Computed values

Q: What does SevenNet-0 (machine-learned potential) give for K2CuAuCl6 (I4/mmm)?
A: The heat of formation is -1.11 eV per atom.

Q: What does HSE give for AgBC₄N₄ (P4̄3m)?
A: The calculated E_g is 6.08 eV.

Q: What does GGA-PBEsol give for Ba₃Nb₂SnO₉ (P3̄m1) (+1% biaxial strain parallel to (101̄0))?
A: The atomic volume is 13.9 Å3/atom.

Q: What does r²SCAN give for HfMnIr₂Co₂Al₂ (P4̄m2)?
A: The net spin moment is 0.63 μ_B/atom.